amorphous InGaZnO4, O atom (bonded to 2 In and 1 Ga; to 2 In, 1 Ga and 1 Zn without the defect; 2.88 Å from the defect) at an O vacancy holding one H (charge +1; as H on metal; the missing O was bonded to 1 In, 2 Ga and 1 Zn; nearest metals Zn at 2.0 Å, Ga at 2.2 Å, In at 2.3 Å, Zn at 3.3 Å and Ga at 3.4 Å) / r2SCAN meta-GGA (remark: not checked against measurements; a learned potential made the glass; includes a lasting rearrangement of the glass; without the cell's charged background, about 0.2 eV higher per unit of positive charge; with the core hole its sign may differ) / initial-state O 1s binding-energy shift (relative to its element's mean in the defect-free film) 0.42 eV / initial-state O 1s binding-energy shift (relative to the same atom without the defect) 0.26 eV